DFT results

r2SCAN+rVV10 predicts that the tetragonal P42/nmc phase of Hf$_{0.5}$Zr$_{0.5}$O$_{2}$ with Y (12.5% of cation sites) and Ge (6.25% of cation sites), charge-balanced by vacancies on 3.12% of the O sublattice (relaxed lattice parameters and positions (zero stress), one Hf$_{13}$Zr$_{13}$Y$_{4}$Ge$_{2}$O$_{62}$ SQS, no configurational averaging) (remark: the tetragonal cell is distorted, and is tetragonal only on average) has an effective coordination number (ECN) of Y of 7.3, a d$_{mean}$(Y), bond length of 2.307 Å, an effective coordination number (ECN) of Hf of 6.7, a d$_{mean}$(Hf), bond length of 2.141 Å, an effective coordination number (ECN) of Zr of 6.5 and a d$_{mean}$(Zr), bond length of 2.146 Å.
r2SCAN+rVV10 gives HfO$_{2}$ (polar orthorhombic Pca2₁) doped with Y on 6.25% of the cation sublattice and charge-balanced by vacancies on 1.56% of O sites (film orientation (001), +1% biaxial strain, Hf$_{30}$Y$_{2}$O$_{63}$ simulation cell, one quasi-random structure) an effective coordination number (ECN) of Y of 6.3, a d$_{mean}$(Y), bond length of 2.264 Å, an effective coordination number (ECN) of Hf of 6.6, a d$_{mean}$(Hf), bond length of 2.136 Å, an effective coordination number (ECN) of O of 3.4 and a d$_{mean}$(O), bond length of 2.140 Å.